Computed values

The reaction [C8H17S]* + Mo(CO)6 → [C8H17S]Mo(CO)5* + CO at a full inhibitor layer of 1-octanethiol (bound by OctSH → C8H17S* + ½ H2; 5.6 per nm²), less one molecule per cell, on bare TiN(100) (1.78 nm² cell, gas at 10 Pa) was studied in transition-state theory on rev-vdW-DF2//r2SCAN+rVV10 (remark: not checked against measurements; from a constrained structure, not a true saddle; the reference layer relaxed to a lower form; with estimated vibrations), where its log10 of the reactive uptake coefficient at 250 °C equals -35.5.